Computed values

When the initial uptake of HfCl4 after the inhibitor 3-hexyne (100 Pa; a full layer wherever it stays) on Cu(111) (clean) vs. a-TiO<sub>2</sub> (4.1 OH nm⁻²) (precursor pressure at the surface 10 Pa) is calculated with transition-state theory on rev-vdW-DF2//r2SCAN+rVV10 (no better than guessing on published processes) (remark: this method missed its lab check on sticking probabilities; first steps on ideal surfaces, not a film's selectivity; one patch of a glass that a learned potential made; the limits are for a further step that takes 1 s or no time; this approach missed its lab check on selectivity; uptake on Cu(111) is rough; uptake on TiO2 is rough), the lower limit of log10 of the uptake-rate ratio Cu(111)/TiO<sub>2</sub> at 150 °C is -8.8, the lower limit of log10 of the uptake-rate ratio Cu(111)/TiO<sub>2</sub> at 250 °C is -13.7, the lower limit of log10 of the uptake-rate ratio Cu(111)/TiO<sub>2</sub> at 350 °C is -11.1, the upper bound on log10 of the uptake-rate ratio, Cu(111) to TiO<sub>2</sub>, at 150 °C is 0.0, the upper bound on log10 of the uptake-rate ratio, Cu(111) to TiO<sub>2</sub>, at 250 °C is -2.5 and the upper bound on log10 of the uptake-rate ratio, Cu(111) to TiO<sub>2</sub>, at 350 °C is -0.1.